DFT results

Q: What does r2SCAN+U+rVV10 give for Mn(OH)Br (space group #12)?
A: The quadrupole coupling size (O) is 6.77 MHz, the highest NQR line (O) is 2.02 MHz, the field gradient Vzz (H) is 4.21 ×10²¹ V/m², the field gradient's asymmetry (H) is 0.01, the quadrupole coupling size (H) is 0.291 MHz and the highest NQR line (H) is 0.219 MHz.